Simulation summary

r2SCAN predicts that GaIrTi4 (C2/m) has an absorption cross section per particle volume (C_abs/V) for a small sphere immersed in water, 400 to 700 nm of 12 μm²/μm³ and an absorption cross section per particle volume (C_abs/V) for a small sphere immersed in water, 700 to 1350 nm of 3.5 μm²/μm³.